Simulation summary

1. HgLiNaGeSe4 (I-4): HSE06 computed bandgap 2.31 eV
2. ScCaB3O7 (Cmm2): r²SCAN compression modulus 204 GPa
3. La2Ti2O7 (P21), temperature: 300: HSE06 lattice thermal conductivity along the most conductive direction at room temperature from the Boltzmann transport equation with HSE06 2.32 W/(m K), directionally averaged lattice thermal conductivity κ_L of the isotopically pure crystal at room temperature from the HSE06 phonon BTE 1.82 W/(m K), HSE06-BTE ratio of four-phonon to total scattering for heat-conducting modes at room temperature 10.1 %, phonon mean free path at which the normalized cumulative κ_L reaches 0.5 (BTE with HSE06, T = 300 K) 8.3 nm, κ_L along a at room temperature (HSE06, BTE) 2.32 W/(m K), lattice thermal conductivity along the b axis at room temperature from the Boltzmann transport equation with HSE06 2.08 W/(m K)
4. AuSr2Te (Cmcm): r2SCAN+rVV10 density 6.22 g/cm3, decomposition energy ΔE_d (compound minus competing phases) 91 meV per atom, cohesive energy 3.87 eV/atom, DOS at the Fermi level 0.43 per eV per atom
5. SnMgBi2SeS4 (P3m1): r²SCAN modulus of rigidity 16 GPa, elastic modulus 42 GPa
6. ordered Hg0.25Cd0.25Zn0.5S (I-42m): r²SCAN electron DOS mass 0.15 mₑ, hole density-of-states effective mass 1.38 mₑ, closest approach in energy of the next band to the lowest conduction band in the vicinity of the CBM 2.47 eV, electron effective mass in the lightest direction 0.16 mₑ, maximum directional electron effective mass 0.17 mₑ, energy separation between the CBM and the opposite-spin conduction band edge 0.00 eV
7. Ca5As3 (P6_3/mcm): r²SCAN (remark: only rough, in a semimetal) intermediate principal plasma energy normalized to the largest 0.47
8. KLaP2Se6 (P21/c): r2SCAN+rVV10 computed E_P at the smallest direct gap 0.16 eV